DFT results

crystal  space group  system  theory  remark  result
iridium monosilicide  Pnma  Nb solute, rich limits from the elemental reference phases or the onset of spontaneous vacancy formation, neglecting secondary compound phases  optB86b-vdW on r²SCAN geometries  the same calculation in r2SCAN missed its lab check; this route is in doubt  Q (V_Ir mechanism, equilibrium, Ir-rich, from the most stable site) 5.02 eV; equilibrium activation energy Q for diffusion via Ir vacancies in the Si-rich limit, measured from its lowest-energy site 3.04 eV
iridium oxide  P4₂/mnm  Au solute, rich limits from the elemental reference phases or the onset of spontaneous vacancy formation, neglecting secondary compound phases  optB86b-vdW on r²SCAN geometries  the same calculation in r2SCAN missed its lab check; this route is in doubt  Q (V_Ir mechanism, equilibrium, Ir-rich, from the most stable site) 7.24 eV; equilibrium activation energy Q for diffusion via Ir vacancies in the O-rich limit, measured from its lowest-energy site 4.40 eV